Heusler ZnNi2Ge, (111) facet, Ni termination above Ge
functional: DFT (r2SCAN)
E_vac − EF: 4.42 eV

C26H28CdN4O8 (P-1, No. 2), (-111) facet, H termination above H (out of C3H), C, HO (out of H2O2N), H (out of CH3), CH2 (out of CH3), H, HO, HON (out of H2O2N), CH, H, CH2, 3 C (out of C3H), N, C3H and 3 C
functional: r2SCAN+rVV10
surface energy per unit area: 0.19 J/m^2